Computed values

1. titanium cobalt silicide TiCoSi (Pnma, no. 62), (101) surface: DFT-r2SCAN (remark: on (101), with the saddle 0.90 eV below the gas) dissociative adsorption barrier of gas-phase H2O (r2SCAN) 0.00 eV